Within HSE06 hybrid DFT, VB$_2$ (vanadium diboride) (R-3m) (constrained to the WB$_2$ lattice) is found to have a lowest optical-branch frequency at the BZ center (negative for an imaginary mode) of 243.2 cm^-1.